DFT results

PBEsol run on Al4PAs2Sb [#25], uniaxial strain ∥ [001]: -0.5% finished: E(ε) − E(0) = 0.129 meV atom⁻¹, uniaxial stress (+ tensile, − compressive) = -0.328 GPa
PET-OMat-S (machine-learned potential) run on Ti2SrPbO6 [#99], uniaxial strain ∥ [110]: +3% finished: E(ε) − E(0) = 6.810 meV atom⁻¹, uniaxial stress (+ tensile, − compressive) = 6.052 GPa